r2SCAN + transition-state theory with r2SCAN vibrations run on Al2Sc (Fd-3m), Sc vacancy (remark: this method missed its lab check on diffusion in compounds) finished: log10 of the defect's own diffusion coefficient in cm²/s at 300 °C = -10.5
RPBE + transition-state theory with r2SCAN vibrations run on Al vacancy on Al/Cu-terminated D513 Cu2Al3(11-20), unreconstructed surface (remark: the same calculation in r2SCAN missed its lab check on pure metals' adatoms; this ideal face wouldn't be stable in equilibrium) finished: log10 of the defect's own diffusion coefficient in cm²/s at 300 °C (along [001]) = -7.3, log10 of the surface mass-transport diffusivity δD in cm³/s at 100 °C (along [001], stoichiometric crystal) = -27.1, log10 of the surface mass-transport diffusivity δD in cm³/s at 300 °C (along [001], stoichiometric crystal) = -21.3, log10 of the surface mass-transport diffusivity δD in cm³/s at 400 °C (along [001], stoichiometric crystal) = -19.6
RPBE + transition-state theory with r2SCAN vibrations run on the Rh vacancy on Si-terminated B20 RhSi(110), ideal cut, lowest-energy termination (remark: the same calculation in r2SCAN missed its lab check on pure metals' adatoms; a lower path may exist) finished: log10 of the defect's own diffusion coefficient in cm²/s at 300 °C (along [001]) = -18.9, log10 of the surface mass-transport diffusivity δD in cm³/s at 100 °C (along [001], stoichiometric crystal) = -45.1, log10 of the surface mass-transport diffusivity δD in cm³/s at 300 °C (along [001], stoichiometric crystal) = -32.6, log10 of the surface mass-transport diffusivity δD in cm³/s at 400 °C (along [001], stoichiometric crystal) = -29.1
PBEsol + transition-state theory with r2SCAN vibrations run on Ti5Si3 (P63/mcm), titanium vacancy (V_{Ti}) (remark: the same calculation in r2SCAN missed its lab check on diffusion in compounds) finished: log10 of the defect's own diffusion coefficient in cm²/s at 300 °C (along c) = -15.4